Simulation summary

Crystal, Case, Functional, C-O distance in the transition state (breaking bond) [Å], Magnitude of the transition state's imaginary frequency (rigid slab) [cm-1], Net Bader charge on the adsorbate in the transition state [e], Zero-point correction to the forward barrier [eV]
the reaction CH3OH* → CH3* + OH* on Ir(211) precovered with 1.6 (Cp) per nm², 1.82 nm² cell, rev-vdW-DF2, 1.85, 597, -0.12, -0.12